We ran DFT-HSE06 on the Sn2Pt(010) surface [P21/c] (9.9-Å-thick slab) (remark: doubtful) and found that its N(E) within ~0.2 eV of EF is 0.387 states/eV per atom.
We ran DFT-PBEsol on Ti2HfC2 [R-3m] and found that its calculated energy band gap is 0.00 eV.